Computed values

[DD-PBE0 on HSE06 geometries] 2H-AlN, calcium incorporated on the aluminum sublattice paired with magnesium incorporated on the aluminum sublattice (Ca_Al–Mg_Al), charge 0, spin 1, about Cs symmetry, nucleus: Ca with 4 N at 2.18 to 2.25 Å, part of the defect, 2.22 Å from the atom with the most spin (remark: the ground state is unsure; the isotropic part lacks core polarization): isotropic ⁴³Ca hyperfine coupling a = -22.4 MHz, anisotropic ⁴³Ca hyperfine constant b (A∥ = a + 2b) = -3.51 MHz
[PBEsol on HSE06 geometries] alpha-Al₂O₃ in R-3c, calcium incorporated on the aluminum sublattice paired with a copper interstitial defect (Ca_Al–Cuᵢ), charge +1, spin 1/2, about C1 symmetry, nucleus: Ca with 6 O at 2.06 to 2.31 Å, part of the defect, 3.86 Å from the atom with the most spin (remark: the isotropic part lacks core polarization): isotropic ⁴³Ca hyperfine coupling a = -0.95 MHz, anisotropic ⁴³Ca hyperfine constant b (A∥ = a + 2b) = -0.57 MHz
[PBEsol on HSE06 geometries] monoclinic Ga₂O₃, calcium incorporated on the gallium sublattice paired with chlorine incorporated on the oxygen sublattice (Ca_Ga–Cl_O), charge +2, spin 1, on the Ga site with 4 O at a mean 1.84 Å and the O site with 3 Ga at a mean 1.91 Å, about C1 symmetry, nucleus: Ca with 6 O at 2.11 to 2.58 Å and 1 Cl at 2.60 Å, part of the defect, 2.18 Å from the atom with the most spin (remark: the isotropic part lacks core polarization): isotropic ⁴³Ca hyperfine coupling a = -2.57 MHz, anisotropic ⁴³Ca hyperfine constant b (A∥ = a + 2b) = -1.78 MHz
[HSE06] monoclinic O₂Zr, calcium incorporated on the zirconium sublattice paired with chlorine incorporated on the oxygen sublattice (Ca_Zr–Cl_O), charge 0, spin 1/2, on the O site with 3 Zr at a mean 2.09 Å, about C1 symmetry, nucleus: Ca with 6 O at 2.17 to 2.44 Å and 1 Cl at 2.59 Å, part of the defect, 2.31 Å from the atom with the most spin (remark: this charge is never the stable one; the isotropic part lacks core polarization): isotropic ⁴³Ca hyperfine coupling a = 2.69 MHz, anisotropic ⁴³Ca hyperfine constant b (A∥ = a + 2b) = -0.37 MHz